First-principles data

VTaN₂ in P3̄m1
functional: LDA
elastic Debye temperature: 701.5 K

Ti3IrSi4 in Pm, -2.25% uniaxial strain along [100]
functional: PBEsol
density of states within about 0.2 eV of the Fermi level: 0.624 states/eV per atom

Ba3Y2S6 in I4/mmm, +2.25% shear strain between [100] and [001]
functional: PBE
calculated smallest direct gap: 1.679 eV

Ga₂SbF in P6̄m2
functional: rev-vdW-DF2
density: 4.668 g/cm³
mean distance to the nearest neighbour: 2.436 Å
lattice constant a: 3.641 Å
lattice constant c: 17.36 Å
mean distance from the F site to its 3 nearest neighbours: 2.281 Å

HgCdSeTe in Pmm2
functional: PBE
density: 6.460 g/cm³
mean distance to the nearest neighbour: 2.756 Å
lattice constant a: 4.558 Å
lattice constant b: 4.566 Å
lattice constant c: 6.418 Å
mean distance from the Hg site to its 4 nearest neighbours: 2.799 Å

NbV₂MoS₆ in R3, +0.5% biaxial strain in the (0001) plane
functional: PBE
calculated band gap: 0.0 eV

Na₄Fe₃ZnAs₄ in Pmm2, +1% uniaxial strain along [100]
functional: TPSS
density of states within about 0.4 eV of the Fermi level: 0.541 states/eV per atom
spin polarisation near the Fermi level: -26.17 %
largest spin moment on one atom: 2.628 μB

Ni₂AsSb in P6̄m2
functional: PBE
volume: 16 Å³/atom

NaZnP in P4/nmm
functional: PET-OMAD-S (machine-learned potential)
volume: 18 Å³/atom

Mg₂ZrSnO₆ in Fm3̄m
functional: MACE-MPA-0 (machine-learned potential)
lowest optical phonon at the zone centre (negative if imaginary): -295.4 cm⁻¹

PbMoS₄ in Cmmm
functional: MACE-MPA-0 (machine-learned potential)
formation energy: -0.2 eV/atom

BaTi₂Cr₂O₉ in Pmmn
functional: PBE+U
largest spin moment on one atom: 2.190 μB

Mo₂SSe₂Te in P3m1, +1.5% biaxial strain in the (0001) plane, other dimensions held
functional: PBEsol
mean electron effective mass: 0.63 m_e

K4NaAgCl6 in Cmmm, +1.12% shear strain between [010] and [001]
functional: PBE
remark: doubtful
hole mass (harmonic mean over directions): 1.905 m_e

MoSnS3Se in Pm
functional: rVV10
formation energy: -0.4 eV/atom

YSc₂N₃ in P2₁/m
functional: LDA
formation energy: -2.2 eV/atom